First-principles data

crystal	space group	theory	bulk elastic modulus [GPa]
NiHoP	P6_3/mmc	r2SCAN	137